Relaxed structures from a DFT study of interstitial Si in Ga7AlAs8 (F-43m)

They can include metastable forms and reference structures, such as a clean host or a free molecule. Learned potentials proposed many of the starting structures, and made any amorphous part.

A periodic cell (Al4As32Ga28Si, charge +2), relaxed in r2SCAN:
65
Lattice="0 11.3396 0 -11.3396 0 0 0 0 11.3396" pbc="T T T"
Al -11.295 5.712 0.023
Al -5.676 11.33 -0.001
As -7.11 1.437 1.434
As -1.418 1.413 1.425
As -9.918 4.261 1.425
As -4.252 4.251 1.424
As -7.081 7.093 1.415
As -1.404 7.091 1.425
As -9.913 9.927 1.416
As -4.23 9.894 1.434
Si -4.13 1.532 1.556
Ga -8.521 5.706 2.835
Ga -11.295 8.484 2.835
Ga -11.326 2.864 2.861
Ga -2.802 5.682 2.861
Ga -5.676 8.489 2.857
Ga -8.517 11.333 2.858
Ga -5.835 2.965 2.951
Ga -2.7 11.164 2.953
As -9.93 1.418 4.26
As -4.241 1.42 4.254
As -1.397 4.27 4.265
As -9.911 7.093 4.271
As -4.248 7.078 4.259
As -7.097 9.911 4.251
As -7.159 4.354 4.35
As -1.31 9.842 4.353
Al -11.297 0.011 5.72
Ga -8.528 2.826 5.687
Ga -2.796 2.869 5.681
Ga -11.325 5.681 5.678
Al -5.655 5.709 5.72
Ga -8.498 8.507 5.687
Ga -2.84 8.474 5.69
Ga -5.699 11.309 5.676
As -7.086 1.424 7.083
As -1.407 1.429 7.09
As -9.907 4.268 7.086
As -4.239 4.258 7.089
As -7.081 7.109 7.109
As -1.398 7.095 7.09
As -9.897 9.924 7.109
As -4.242 9.921 7.082
Ga -11.298 2.835 8.476
Ga -5.679 2.855 8.485
Ga -8.5 5.688 8.506
Ga -2.833 5.703 8.478
Ga -11.319 8.507 8.507
Ga -5.67 8.516 8.512
Ga -8.491 11.335 8.513
Ga -2.812 11.329 8.485
As -1.31 4.354 9.844
As -9.917 1.424 9.925
As -4.245 1.422 9.898
As -7.095 4.252 9.909
As -9.905 7.102 9.926
As -4.244 7.088 9.925
As -7.074 9.931 9.928
As -1.415 9.913 9.91
Ga -2.714 2.955 11.15
Ga -8.518 2.863 11.328
Ga -5.699 5.68 11.306
Ga -8.494 8.513 11.331
Ga -2.804 8.488 11.327
Ga -11.326 11.309 11.307

A periodic cell (Al4As32Ga28Si, charge +4), relaxed in r2SCAN:
65
Lattice="0 11.3396 0 -11.3396 0 0 0 0 11.3396" pbc="T T T"
Ga -8.562 2.816 -0.001
Ga -5.716 5.661 0.001
Al -5.74 11.332 0.001
As -7.141 1.425 1.418
As -1.46 1.409 1.405
As -4.324 4.216 1.39
As -9.939 4.286 1.406
As -7.124 7.077 1.404
As -1.453 7.111 1.4
As -9.952 9.928 1.407
As -4.263 9.938 1.395
Ga -11.242 2.727 2.72
Ga -2.875 5.628 2.695
Ga -5.792 8.612 2.721
Ga -8.54 0 2.822
Ga -2.87 0.004 2.823
Ga -5.719 2.829 2.824
Ga -8.539 5.705 2.832
Ga -0.042 8.529 2.8
As -4.333 1.383 4.214
As -1.427 4.226 4.219
As -9.959 7.125 4.21
As -1.45 9.931 4.22
As -9.938 1.401 4.273
As -7.132 4.266 4.271
As -4.35 7.026 4.308
As -7.122 9.933 4.254
Ga -2.885 2.699 5.608
Ga -8.538 8.507 5.628
Al -0.056 0.001 5.668
Ga -8.547 2.827 5.7
Ga -11.221 5.67 5.662
Si -5.82 5.66 5.676
Al -2.779 5.65 5.684
Ga -2.872 8.64 5.705
Ga -5.715 11.336 5.672
As -9.939 9.929 7.049
As -7.137 1.395 7.079
As -1.47 1.41 7.1
As -9.959 4.216 7.117
As -4.377 4.28 7.055
As -7.134 7.065 7.069
As -1.427 7.114 7.106
As -4.325 9.945 7.116
Ga -0.062 2.823 8.511
Ga -8.547 5.632 8.509
Ga -5.719 8.511 8.505
Ga -8.561 11.337 8.517
Ga -2.878 11.337 8.511
Ga -5.812 2.716 8.618
Ga -2.885 5.728 8.636
Ga -11.243 8.612 8.605
As -9.979 1.419 9.915
As -4.278 1.392 9.943
As -1.47 4.235 9.923
As -7.138 4.254 9.941
As -9.937 7.062 9.932
As -7.143 9.916 9.909
As -1.458 9.931 9.924
As -4.336 7.119 9.953
Ga -2.876 2.825 11.337
Al -0.055 5.666 11.331
Ga -8.539 8.512 11.337
Ga -2.87 8.512 11.328
Ga -0.026 11.338 11.337

A periodic cell (Al4As32Ga28Si), relaxed in r2SCAN with forces of up to 0.17 eV/Å left:
65
Lattice="0 11.3396 0 -11.3396 0 0 0 0 11.3396" pbc="T T T"
Ga -2.819 2.839 0.013
Ga -5.659 5.679 0.002
Al -0.012 5.663 0.005
Ga -2.822 8.52 0
As -9.95 9.876 1.288
As -7.092 1.403 1.384
As -4.279 4.244 1.428
As -9.886 4.277 1.397
As -7.064 7.128 1.383
As -1.418 7.089 1.417
As -4.229 9.955 1.401
As -1.343 1.523 1.464
Ga -8.435 11.131 2.653
Ga -2.804 0.061 2.783
Ga -5.708 2.802 2.841
Ga -8.499 5.745 2.799
Ga -2.844 5.665 2.825
Ga -5.617 8.499 2.806
Ga -0.019 8.562 2.808
Ga -11.142 2.915 2.999
As -9.947 0.992 4.033
As -4.239 1.431 4.238
As -7.054 4.347 4.248
As -4.257 7.074 4.244
As -9.957 7.159 4.235
As -7.039 9.885 4.221
As -1.489 9.917 4.224
As -1.411 4.304 4.277
Si -9.397 4.069 5.045
Ga -8.494 2.093 5.592
Ga -2.828 2.863 5.65
Ga -8.51 8.532 5.65
Ga -2.903 8.539 5.647
Ga -5.599 11.287 5.63
Al -5.655 5.705 5.699
Ga -0.148 5.88 5.713
Al -0.045 11.241 5.65
As -1.362 1.456 7.029
As -4.237 4.272 7.082
As -7.063 7.152 7.078
As -1.533 7.222 7.135
As -9.924 9.914 7.097
As -4.215 9.958 7.097
As -6.953 1.266 7.156
As -10.019 4.64 7.233
Ga -11.297 2.899 8.448
Ga -2.785 0.064 8.485
Ga -5.644 2.88 8.506
Ga -2.843 5.685 8.525
Ga -5.642 8.545 8.501
Ga -0.011 8.546 8.532
Ga -8.506 11.296 8.535
Ga -8.44 5.828 8.586
As -9.908 1.45 9.88
As -4.237 1.438 9.913
As -7.082 4.28 9.914
As -1.414 4.258 9.909
As -4.253 7.108 9.93
As -7.075 9.918 9.932
As -1.42 9.971 9.932
As -9.948 7.117 9.954
Al -5.65 0.011 11.317
Ga -0.018 0.077 11.329
Ga -8.499 2.846 11.315
Ga -8.504 8.492 11.301

A periodic cell (Al4As32Ga28Si, charge +1, atomic moments summing to 0.5 μB), relaxed in r2SCAN with forces of up to 0.21 eV/Å left:
65
Lattice="0 11.3396 0 -11.3396 0 0 0 0 11.3396" pbc="T T T"
As -7.08 1.42 1.347
As -9.917 4.256 1.347
As -1.407 1.407 1.37
As -4.23 4.26 1.363
As -7.077 7.106 1.362
As -1.437 7.088 1.391
As -9.93 9.931 1.37
As -4.25 9.9 1.391
Ga -5.647 2.819 2.75
Ga -8.517 5.689 2.75
Ga -0.007 2.844 2.754
Ga -2.851 5.676 2.81
Ga -5.662 8.486 2.81
Ga -0.006 8.508 2.781
Ga -8.494 11.331 2.754
Ga -2.83 11.331 2.781
As -10.001 1.337 4.138
As -7.098 4.239 4.139
As -4.234 1.422 4.186
As -1.404 4.263 4.189
As -4.293 7.044 4.249
As -9.916 7.102 4.185
As -7.075 9.934 4.189
As -1.434 9.904 4.199
Ga -8.59 2.745 5.456
Ga -2.797 2.818 5.597
Ga -0.014 5.704 5.591
Ga -8.519 8.539 5.596
Ga -2.85 8.487 5.611
Ga -5.632 11.322 5.591
Al -0.035 11.302 5.629
Al -5.714 5.623 5.669
As -7.061 1.421 7.022
As -1.392 1.422 7.031
As -9.914 4.275 7.022
As -1.41 7.102 7.03
As -9.915 9.944 7.03
As -4.234 9.927 7.032
As -4.182 4.237 7.054
As -7.1 7.155 7.055
Si -7.21 4.126 7.192
Ga -0.012 8.545 8.441
Ga -2.79 11.325 8.441
Ga -8.507 0.011 8.46
Ga -11.325 2.831 8.46
Ga -2.796 5.687 8.478
Ga -5.649 8.539 8.479
Ga -5.484 2.732 8.554
Ga -8.604 5.851 8.555
As -9.919 1.418 9.871
As -7.061 4.275 9.87
As -1.392 4.255 9.875
As -4.233 7.102 9.872
As -7.083 9.944 9.874
As -1.413 9.922 9.881
As -4.168 1.326 9.963
As -10.01 7.169 9.963
Ga -11.336 0.002 11.286
Ga -8.508 2.829 11.276
Ga -2.789 2.84 11.31
Ga -5.631 5.704 11.316
Al -0.036 5.661 11.331
Ga -8.497 8.547 11.31
Ga -2.83 8.508 11.303
Al -5.676 11.3 11.331

A periodic cell (Al4As32Ga28Si, charge +3, atomic moments summing to 0.5 μB), relaxed in r2SCAN with forces of up to 0.13 eV/Å left:
65
Lattice="0 11.3396 0 -11.3396 0 0 0 0 11.3396" pbc="T T T"
Ga -8.557 2.819 0.002
Al -0.044 5.663 0.001
Al -5.733 11.33 0.003
As -7.13 1.431 1.421
As -1.461 1.406 1.398
As -4.316 4.225 1.39
As -9.942 4.271 1.41
As -7.137 7.086 1.387
As -1.45 7.113 1.402
As -9.953 9.931 1.405
As -4.281 9.927 1.407
Ga -11.277 2.731 2.748
Ga -2.874 5.641 2.722
Ga -8.545 0.009 2.819
Ga -5.707 2.836 2.831
Ga -8.543 5.702 2.82
Ga -0.04 8.529 2.806
Ga -5.808 8.576 2.759
Ga -2.875 11.338 2.814
As -4.323 1.381 4.218
As -1.414 4.206 4.212
As -9.958 7.122 4.213
As -7.137 9.948 4.249
As -1.452 9.933 4.221
As -9.938 1.403 4.27
As -7.131 4.277 4.264
As -4.371 7.063 4.271
Ga -2.884 2.711 5.632
Ga -8.543 8.514 5.633
Ga -8.544 2.832 5.693
Ga -11.248 5.675 5.66
Si -5.801 5.663 5.67
Al -2.791 5.661 5.673
Ga -2.876 8.612 5.693
Ga -5.715 11.336 5.669
Al -0.045 11.333 5.671
As -7.142 1.394 7.073
As -1.451 1.405 7.099
As -9.96 4.222 7.113
As -4.377 4.251 7.082
As -7.131 7.069 7.057
As -1.416 7.122 7.128
As -9.943 9.923 7.062
As -4.316 9.944 7.11
Ga -2.874 0.003 8.508
Ga -0.049 2.818 8.517
Ga -8.544 5.642 8.504
Ga -5.708 8.502 8.498
Ga -8.557 11.331 8.513
Ga -5.805 2.742 8.592
Ga -2.886 5.7 8.623
Ga -11.277 8.586 8.604
As -9.967 1.412 9.921
As -4.281 1.398 9.937
As -1.452 4.236 9.929
As -7.143 4.26 9.941
As -9.937 7.065 9.933
As -7.131 9.914 9.902
As -1.462 9.936 9.928
As -4.323 7.115 9.953
Ga -2.873 2.826 11.332
Ga -5.716 5.665 11.338
Ga -8.545 8.516 11.327
Ga -2.875 8.518 11.336
Ga -0.033 11.338 11.335

A periodic cell (Al4As32Ga28Si, charge +2), relaxed in r2SCAN:
65
Lattice="0 11.3396 0 -11.3396 0 0 0 0 11.3396" pbc="T T T"
As -7.107 1.403 1.392
As -1.392 1.377 1.395
As -9.894 4.276 1.392
As -4.287 4.271 1.398
As -7.097 7.108 1.421
As -1.393 7.111 1.393
As -9.897 9.906 1.423
As -4.266 9.9 1.39
Ga -8.5 0.002 2.834
Ga -11.213 2.838 2.836
Ga -5.782 2.833 2.835
Si -2.815 2.829 2.823
Ga -8.502 5.683 2.833
Ga -2.833 5.787 2.833
Ga -11.326 8.503 2.833
Ga -5.664 8.504 2.834
Ga -2.836 11.222 2.836
As -9.914 7.093 4.245
As -7.1 9.905 4.231
As -9.903 1.388 4.279
As -4.294 1.373 4.293
As -7.106 4.277 4.265
As -1.397 4.271 4.289
As -4.277 7.101 4.278
As -1.392 9.899 4.265
Ga -8.5 2.834 5.666
Al -5.681 5.673 5.682
Ga -8.505 8.503 5.677
Ga -2.833 8.504 5.666
Al -11.337 11.326 5.68
Ga -5.744 11.256 5.747
Ga -2.838 2.832 5.782
Ga -11.27 5.733 5.757
As -7.097 1.435 7.099
As -1.393 1.402 7.106
As -9.898 4.245 7.101
As -4.265 4.277 7.107
As -7.087 7.093 7.085
As -1.42 7.107 7.099
As -9.914 9.923 7.084
As -4.23 9.904 7.103
Ga -2.833 0.002 8.502
Ga -11.328 2.834 8.504
Ga -5.665 2.834 8.502
Ga -8.503 5.688 8.504
Ga -2.832 5.682 8.503
Ga -11.318 8.505 8.502
Ga -5.678 8.502 8.505
Ga -8.502 11.33 8.502
As -9.914 1.422 9.913
As -4.278 1.39 9.905
As -7.098 4.246 9.899
As -1.392 4.276 9.897
As -9.925 7.083 9.925
As -4.246 7.091 9.915
As -7.085 9.922 9.915
As -1.421 9.907 9.9
Ga -2.835 2.838 11.217
Ga -8.503 2.834 11.325
Al -11.334 5.674 11.335
Ga -5.755 5.731 11.274
Ga -8.502 8.503 11.319
Ga -2.833 8.502 11.325
Ga -11.266 11.244 11.269
Al -5.682 11.328 11.335

A periodic cell (Al4As32Ga28Si, charge +2), relaxed in r2SCAN:
65
Lattice="0 11.3396 0 -11.3396 0 0 0 0 11.3396" pbc="T T T"
As -7.102 1.397 1.39
As -1.394 1.405 1.421
As -9.938 4.235 1.392
As -4.226 4.212 1.391
As -7.119 7.106 1.396
As -1.393 7.114 1.392
As -9.927 9.939 1.419
As -4.223 9.94 1.395
Ga -8.504 0.004 2.832
Ga -5.66 2.713 2.83
Ga -11.329 2.831 2.833
Ga -8.622 5.675 2.832
Si -5.657 5.664 2.823
Ga -2.716 5.676 2.834
Ga -11.334 8.517 2.83
Ga -5.663 8.613 2.835
Ga -2.82 11.338 2.832
As -9.94 1.393 4.239
As -1.403 9.93 4.237
As -4.225 1.39 4.273
As -7.129 4.205 4.284
As -1.392 4.229 4.269
As -9.945 7.111 4.273
As -4.238 7.098 4.306
As -7.107 9.941 4.27
Ga -8.581 2.749 5.742
Ga -2.824 2.828 5.677
Ga -11.336 5.665 5.672
Ga -8.508 8.511 5.679
Ga -5.668 11.337 5.672
Al -0.003 11.331 5.68
Al -5.684 5.651 5.764
Ga -2.759 8.572 5.751
As -7.064 1.403 7.102
As -1.407 1.42 7.085
As -4.228 4.239 7.098
As -9.929 4.268 7.099
As -7.096 7.107 7.099
As -1.393 7.082 7.099
As -9.915 9.927 7.086
As -4.249 9.941 7.098
Ga -2.817 0.007 8.502
Ga -11.335 2.826 8.504
Ga -5.657 2.833 8.499
Ga -8.504 5.678 8.499
Ga -2.823 5.668 8.499
Ga -11.327 8.516 8.502
Ga -5.666 8.514 8.498
Ga -8.508 11.337 8.506
As -9.919 1.414 9.92
As -4.261 1.397 9.909
As -7.106 4.231 9.893
As -1.405 4.263 9.907
As -9.937 7.075 9.909
As -4.226 7.109 9.899
As -7.072 9.929 9.908
As -1.408 9.925 9.913
Ga -5.668 5.67 11.218
Ga -2.758 2.743 11.26
Ga -8.507 2.829 11.329
Al -0.002 5.666 11.332
Ga -2.821 8.517 11.325
Ga -8.584 8.568 11.265
Ga -11.335 11.338 11.325
Al -5.669 11.33 11.333

A periodic cell (Al4As32Ga28Si, charge +1, atomic moments summing to 0.5 μB), relaxed in r2SCAN with forces of up to 0.20 eV/Å left:
65
Lattice="0 11.3396 0 -11.3396 0 0 0 0 11.3396" pbc="T T T"
Al -5.782 11.213 0.114
As -1.372 1.446 1.378
As -7.086 1.523 1.413
As -9.9 4.289 1.392
As -4.206 4.278 1.375
As -7.061 7.116 1.382
As -1.375 7.103 1.391
As -9.879 9.937 1.382
As -4.134 9.909 1.423
Si -7.316 9.661 1.663
Ga -2.756 0.038 2.826
Ga -11.334 2.888 2.804
Ga -5.624 2.902 2.821
Ga -8.498 5.699 2.826
Ga -2.769 5.662 2.803
Ga -11.299 8.504 2.821
Ga -8.583 0.245 2.898
Ga -5.405 8.408 2.908
As -4.207 1.454 4.208
As -7.067 4.285 4.228
As -1.398 4.261 4.243
As -9.912 7.089 4.239
As -7.059 9.942 4.205
As -1.373 9.932 4.228
As -10.004 1.509 4.333
As -4.144 6.988 4.338
Ga -5.608 0.054 5.644
Ga -8.494 8.503 5.626
Ga -2.816 2.847 5.664
Ga -8.479 2.887 5.666
Al -5.667 5.629 5.697
Ga -11.324 5.674 5.655
Ga -2.769 8.521 5.666
Al -0.033 11.338 5.697
As -7.054 1.443 7.045
As -7.062 7.103 7.042
As -9.9 9.934 7.036
As -4.213 9.948 7.043
As -1.437 1.421 7.101
As -4.239 4.229 7.1
As -9.914 4.261 7.07
As -1.397 7.083 7.068
Ga -8.499 0.033 8.428
Ga -8.475 5.666 8.44
Ga -11.332 8.52 8.439
Ga -5.622 8.507 8.431
Ga -2.857 0.016 8.527
Ga -11.338 2.844 8.482
Ga -5.635 2.795 8.521
Ga -2.816 5.665 8.483
As -10.007 6.99 9.817
As -7.087 9.914 9.806
As -9.881 1.455 9.873
As -1.435 4.225 9.904
As -7.048 4.279 9.876
As -4.209 7.116 9.876
As -1.373 9.945 9.879
As -4.332 1.323 9.996
Ga -8.578 8.419 11.076
Ga -11.315 0.051 11.272
Ga -2.855 2.792 11.3
Ga -8.495 2.902 11.29
Al -0.035 5.629 11.33
Ga -5.607 5.676 11.275
Ga -2.761 8.505 11.289

A periodic cell (Al4As32Ga28Si), relaxed in r2SCAN with forces of up to 0.18 eV/Å left:
65
Lattice="0 11.3396 0 -11.3396 0 0 0 0 11.3396" pbc="T T T"
Ga -2.904 2.808 0.057
As -4.445 9.823 1.272
As -1.389 1.379 1.447
As -7.149 1.454 1.37
As -9.917 4.277 1.383
As -4.305 4.286 1.427
As -7.131 7.063 1.398
As -1.432 7.091 1.392
As -9.884 9.923 1.383
Ga -11.218 8.408 2.738
Ga -8.508 0.026 2.829
Ga -3.594 0.063 2.782
Ga -11.292 2.869 2.824
Ga -5.929 3.033 2.771
Ga -8.564 5.699 2.829
Ga -2.853 5.692 2.829
Ga -5.751 8.459 2.839
Si -1.653 0.553 3.81
As -4.673 1.644 4.234
As -1.42 4.264 4.218
As -4.265 7.112 4.24
As -7.124 9.92 4.245
As -9.883 1.434 4.274
As -7.188 4.382 4.285
As -9.923 7.066 4.263
As -1.056 9.688 4.382
Ga -2.799 2.688 5.493
Ga -2.814 8.516 5.644
Ga -5.77 0.021 5.695
Ga -8.501 2.864 5.692
Al -5.647 5.678 5.684
Ga -0.028 5.669 5.676
Ga -8.51 8.499 5.677
Al -11.209 11.316 5.753
As -4.2 4.204 7.007
As -4.24 9.971 7.03
As -7.124 1.443 7.14
As -1.413 1.391 7.077
As -9.96 4.255 7.107
As -7.081 7.089 7.08
As -1.438 7.073 7.107
As -9.853 9.91 7.162
Ga -5.661 8.537 8.449
Ga -2.841 0.02 8.504
Ga -0.057 2.836 8.516
Ga -5.646 2.876 8.474
Ga -2.867 5.622 8.493
Ga -8.518 5.682 8.493
Ga 0 8.492 8.498
Ga -8.51 0.009 8.555
As -9.967 1.426 9.917
As -4.277 1.419 9.92
As -7.089 4.265 9.895
As -9.947 7.072 9.924
As -4.265 7.098 9.879
As -7.088 9.921 9.888
As -1.421 9.924 9.904
As -1.462 4.224 9.962
Al -5.752 0.032 11.286
Ga -8.541 2.857 11.284
Ga -5.68 5.694 11.306
Al -0.029 5.656 11.327
Ga -8.497 8.499 11.294
Ga -2.829 8.499 11.294
Ga -11.338 11.312 11.332

A periodic cell (Al4As32Ga28Si, charge +2), relaxed in r2SCAN with forces of up to 0.10 eV/Å left:
65
Lattice="0 11.3396 0 -11.3396 0 0 0 0 11.3396" pbc="T T T"
Al -5.673 0.012 0.013
Ga -8.489 2.829 0.015
Al -11.311 5.703 0.009
Ga -2.787 8.536 0.011
Ga -2.692 2.757 0.087
Ga -5.763 5.816 0.114
As -7.08 1.421 1.419
As -9.897 4.275 1.403
As -4.228 4.276 1.426
As -1.381 7.117 1.409
As -9.905 9.941 1.417
As -4.227 9.945 1.4
As -1.329 1.373 1.476
As -7.144 7.19 1.484
Ga -8.496 0.013 2.836
Ga -5.676 2.83 2.83
Ga -11.285 2.859 2.843
Ga -8.508 5.676 2.846
Ga -2.783 5.732 2.841
Ga -11.317 8.527 2.832
Ga -5.638 8.558 2.846
Ga -2.827 11.337 2.842
As -9.909 1.426 4.247
As -4.23 1.437 4.239
As -7.063 4.277 4.236
As -1.394 4.272 4.237
As -9.904 7.108 4.243
As -4.239 7.106 4.247
As -7.075 9.94 4.245
As -1.392 9.946 4.238
Ga -5.646 0 5.634
Ga -2.788 2.83 5.647
Ga -8.506 2.862 5.621
Ga -11.297 5.676 5.638
Ga -2.826 8.553 5.627
Al -11.317 0.008 5.656
Al -5.671 5.704 5.654
Ga -8.492 8.526 5.656
As -7.143 1.368 7.001
As -1.331 7.177 7.005
As -1.383 1.428 7.066
As -9.896 4.273 7.075
As -4.232 4.266 7.064
As -7.072 7.118 7.064
As -9.899 9.943 7.071
As -4.231 9.945 7.074
Ga -5.756 2.74 8.371
Ga -2.707 5.799 8.388
Ga -2.782 0.008 8.467
Ga -11.301 2.829 8.469
Ga -8.502 5.733 8.465
Ga -11.289 8.548 8.5
Ga -5.675 8.538 8.47
Ga -8.507 11.336 8.504
As -9.899 1.434 9.912
As -4.231 1.422 9.912
As -7.081 4.278 9.908
Si -4.285 4.256 9.945
As -1.38 4.269 9.904
As -9.907 7.109 9.919
As -4.242 7.12 9.918
As -7.064 9.947 9.907
As -1.39 9.943 9.911
Ga -11.294 0 11.33
Ga -8.508 8.559 11.318

A periodic cell (Al4As32Ga28Si, charge +2), relaxed in r2SCAN with forces of up to 0.11 eV/Å left:
65
Lattice="0 11.3396 0 -11.3396 0 0 0 0 11.3396" pbc="T T T"
Al -0.007 5.635 0.009
Ga -2.826 8.473 0.003
Al -5.666 11.288 0.009
Ga -8.505 2.791 0.113
Ga -5.583 5.704 0.092
Ga -0.062 11.227 0.072
As -7.054 1.369 1.438
As -1.422 1.398 1.427
As -9.93 4.241 1.436
As -4.219 4.211 1.433
As -7.084 7.069 1.425
As -1.409 7.062 1.413
As -9.892 9.871 1.429
As -4.24 9.886 1.412
Ga -11.333 2.8 2.829
Ga -5.65 2.802 2.835
Ga -8.497 5.646 2.832
Ga -2.824 5.659 2.835
Ga -5.644 8.466 2.83
Ga 0 8.47 2.832
Ga -8.496 11.307 2.831
Ga -2.83 11.298 2.829
As -9.95 1.349 4.231
As -4.237 1.389 4.244
As -7.064 4.234 4.227
As -1.422 4.212 4.23
As -9.91 7.056 4.242
As -7.085 9.871 4.228
As -1.414 9.887 4.24
As -4.253 7.045 4.256
Ga -8.505 2.788 5.545
Ga -0.078 5.696 5.604
Ga -2.827 8.466 5.647
Ga -5.586 11.203 5.595
Ga -2.829 2.801 5.655
Al -5.664 5.631 5.664
Ga -8.497 8.466 5.651
Al -0.011 11.289 5.666
As -7.063 1.33 7.054
As -1.431 1.371 7.061
As -9.951 4.234 7.068
As -4.224 4.238 7.063
As -7.056 7.076 7.06
As -1.423 7.069 7.089
As -9.931 9.862 7.058
As -4.218 9.872 7.092
Si -8.458 2.824 8.495
Ga -5.544 2.79 8.5
Ga -0.102 2.795 8.509
Ga -2.828 5.647 8.5
Ga -8.496 5.756 8.501
Ga -11.332 8.468 8.501
Ga -5.65 8.47 8.499
Ga -8.512 11.185 8.504
Ga -2.825 11.312 8.503
As -1.433 4.24 9.933
As -9.943 7.064 9.947
As -4.237 7.061 9.911
As -7.059 9.863 9.93
As -1.421 9.875 9.898
As -9.957 1.34 9.96
As -4.231 1.35 9.95
As -7.053 4.239 9.967
Ga -2.825 2.798 11.336
Ga -8.497 8.467 11.333

A periodic cell (Al4As32Ga28Si, charge +2), relaxed in r2SCAN with forces of up to 0.11 eV/Å left:
65
Lattice="0 11.3396 0 -11.3396 0 0 0 0 11.3396" pbc="T T T"
As -7.106 1.38 1.391
As -1.395 1.414 1.395
As -9.918 4.227 1.408
As -4.242 4.233 1.4
As -1.432 7.045 1.386
As -7.089 7.062 1.407
As -9.916 9.902 1.401
As -4.276 9.868 1.386
Ga -5.763 2.875 2.747
Ga -11.269 8.373 2.748
Ga -2.829 11.297 2.711
Ga -11.32 2.812 2.824
Ga -8.504 5.641 2.816
Ga -2.836 5.642 2.817
Ga -5.675 8.467 2.823
Ga -8.515 11.316 2.821
As -9.919 1.394 4.239
As -4.304 1.405 4.227
As -7.101 4.236 4.246
As -1.396 4.242 4.22
As -4.278 7.025 4.226
As -1.393 9.832 4.225
As -7.114 9.878 4.219
As -9.909 7.041 4.254
Si -2.821 11.328 5.628
Ga -8.514 2.817 5.654
Ga -2.837 2.92 5.662
Ga -11.335 5.639 5.664
Al -5.682 5.634 5.662
Ga -2.85 8.354 5.681
Ga -8.511 8.479 5.662
Al -11.264 11.302 5.668
Ga -5.797 11.311 5.666
As -7.116 1.421 7.098
As -1.396 1.411 7.124
As -9.914 4.235 7.071
As -4.273 4.246 7.101
As -7.104 7.05 7.055
As -1.393 7.037 7.107
As -9.908 9.881 7.096
As -4.3 9.863 7.12
Ga -5.672 2.813 8.507
Ga -8.508 5.649 8.503
Ga -2.836 5.642 8.504
Ga -11.322 8.47 8.508
Ga -8.507 11.312 8.498
Ga -11.27 2.878 8.587
Ga -5.747 8.399 8.566
Ga -2.841 11.307 8.61
As -9.907 1.382 9.931
As -4.275 1.403 9.943
As -7.09 4.229 9.911
As -1.427 4.24 9.929
As -4.241 7.043 9.929
As -9.925 7.051 9.925
As -7.102 9.909 9.92
As -1.393 9.877 9.934
Ga -8.504 2.821 11.331
Ga -2.837 2.814 11.331
Al -11.336 5.635 11.336
Ga -5.683 5.641 11.334
Ga -8.506 8.469 11.327
Ga -2.837 8.475 11.325
Ga -11.333 11.312 11.337
Al -5.681 11.305 11.333

A periodic cell (Al4As32Ga28Si, charge +1, atomic moments summing to 0.5 μB), relaxed in r2SCAN with forces of up to 0.23 eV/Å left:
65
Lattice="0 11.3396 0 -11.3396 0 0 0 0 11.3396" pbc="T T T"
Ga -11.331 0.031 0.002
Ga -2.851 2.865 0.003
Al -0.038 5.622 0.029
Ga -8.495 8.51 0.004
Al -5.734 11.33 0.023
As -7.133 1.415 1.426
As -1.433 1.426 1.398
As -9.943 4.227 1.426
As -4.288 4.247 1.403
As -7.114 7.071 1.401
As -1.437 7.088 1.381
As -9.931 9.93 1.396
As -4.278 9.92 1.376
Ga -8.555 0.008 2.842
Ga -2.886 0.015 2.781
Ga -5.709 2.836 2.822
Ga -0.014 2.809 2.841
Ga -2.845 5.648 2.777
Ga -8.525 5.657 2.821
Ga -5.713 8.508 2.776
Ga -0.001 8.486 2.785
As -4.279 1.428 4.222
As -7.14 4.225 4.244
As -1.435 4.252 4.222
As -4.372 6.987 4.152
As -9.926 7.093 4.22
As -7.107 9.926 4.215
As -1.46 9.904 4.169
As -10.003 1.361 4.289
Ga -2.974 8.408 5.46
Ga -5.721 0.023 5.622
Ga -8.565 2.809 5.649
Ga -2.88 2.861 5.633
Ga -11.332 5.654 5.611
Ga -8.49 8.485 5.635
Al -5.736 5.623 5.667
Al -0.084 11.281 5.716
As -1.427 7.094 7.049
As -4.278 9.93 7.049
As -7.106 1.433 7.06
As -1.459 1.482 7.092
As -9.938 4.262 7.062
As -4.272 4.269 7.07
As -7.093 7.082 7.071
As -9.875 9.904 7.09
Si -1.573 9.73 7.209
Ga -8.488 0.019 8.51
Ga -5.706 2.864 8.482
Ga 0 2.865 8.508
Ga -8.492 5.645 8.481
Ga -2.867 5.679 8.503
Ga -5.686 8.495 8.498
Ga -2.955 0.163 8.571
Ga -11.167 8.401 8.594
As -9.926 1.431 9.905
As -7.105 4.249 9.918
As -1.438 4.266 9.906
As -4.279 7.086 9.911
As -7.093 9.922 9.91
As -1.422 9.94 9.894
As -4.357 1.483 9.991
As -9.868 6.987 10.002
Ga -8.522 2.836 11.336
Ga -5.691 5.668 11.327
Ga -2.861 8.498 11.308
